Simulation summary

gaseous SnMe3(SiH3) (name: trimethyl(silyl)tin) was studied in ωB97M-V//ωB97X-D3(BJ) (remark: the ion is at best metastable), where its fraction of the relaxed anion's excess-electron orbital outside the occupied free-atom shells equals 6 % and its root-mean-square (RMS) radius of the orbital occupied by the extra electron in the geometry-optimized anion equals 2.6 Å.
gaseous Co(SiH3)(CO)3 (name: tricarbonyl(silyl)cobalt) was studied in ωB97M-V//ωB97X-D3(BJ), where its fraction of the relaxed anion's excess-electron orbital outside the occupied free-atom shells equals 5 % and its root-mean-square (RMS) radius of the orbital occupied by the extra electron in the geometry-optimized anion equals 2.0 Å.
Within ωB97M-V//ωB97X-D3(BJ), gaseous GaMe2(OMe) (name: methoxodimethylgallium) (remark: the ion is at best metastable) is found to have a fraction of the relaxed anion's excess-electron orbital outside the occupied free-atom shells of 12 % and a root-mean-square (RMS) radius of the orbital occupied by the extra electron in the geometry-optimized anion of 2.3 Å.
gaseous Ru(CO)(PF3) (name: carbonyl(trifluorophosphine)ruthenium) was studied in ωB97M-V//ωB97X-D3(BJ), where its fraction of the relaxed anion's excess-electron orbital outside the occupied free-atom shells equals 7 % and its root-mean-square (RMS) radius of the orbital occupied by the extra electron in the geometry-optimized anion equals 1.9 Å.